We ran DFT (PBEsol) on B5P2As2Sb (space group No. 160) and found that its static dielectric constant is 10.4. When MoFe2GaN (space group P4/mmm) is calculated with r2SCAN meta-GGA (remark: without LO-TO splitting), the highest zone-center phonon is 637 cm-1. When HgAuCuSiSe4 (space group No. 82) is calculated with DFT (PBEsol), the bulk modulus is 66 GPa. When NbTaK2O6 (space group No. 44) ((010) biaxial strain, ε = -2%) is calculated with r2SCAN meta-GGA (remark: doubtful: two programs disagree under PBEsol), the shortest distance from O to its first shell of neighbours is 1.968 Å and the longest distance from O to its first shell of neighbours is 2.012 Å. When ordered Mg0.5Cd0.5S (space group No. 160) is calculated with PET-MAD-S 1.6+D3(BJ) (machine-learned potential), the mean lattice thermal conductivity at 300 K is 12.58 W/(m K), the lattice thermal conductivity across the c axis at 300 K is 14.18 W/(m K), the lattice thermal conductivity along the c axis at 300 K is 9.378 W/(m K) and the mean lattice thermal conductivity at 300 K with a single isotope of each element is 13.05 W/(m K). When anti-ThCr2Si2-type BiLa2O2 is calculated with r2SCAN meta-GGA, the density of states within about 0.2 eV of the Fermi level is 0.154 states/eV per atom. When Al3Mn4Si (space group No. 123) ((001) biaxial strain, ε = +2.25%) is calculated with DFT (PBEsol), the volume is 12.1 Å³/atom. When Al4GaInN2As4 (space group No. 8) is calculated with BEEF-vdW (remark: doubtful: it includes the strain energy of another functional's geometry), the energy of mixing from InAl2NAs2 and GaAl2NAs2 in the P3m1 structure is -4.273 meV/atom. When BAl2N3 (space group No. 9) is calculated with HISS, the calculated smallest direct gap is 5.357 eV. When Au3Si (space group No. 65) is calculated with r2SCAN+SOC, the density of states within about 0.2 eV of the Fermi level is 0.418 states/eV per atom and the mean Fermi velocity is 7.417 10⁵ m/s. We ran r2SCAN+rVV10 on CuPdRb2F6 (space group No. 225) (with the lattice vectors of Rb2PdAgF6) and found that its magnetic moment is 0.10 μB/atom. We ran HSE06 hybrid DFT on ordered MgS0.6Se0.4 (space group No. 8) ((001) biaxial strain, ε = +2.4%) and found that its calculated smallest direct gap is 3.855 eV.